PBEsol gives HKPd2 (Fd-3m) a lowest zone-center optical phonon frequency (negative if imaginary) of 67.24 cm⁻¹ and an optical birefringence (extraordinary minus ordinary) of 0.000.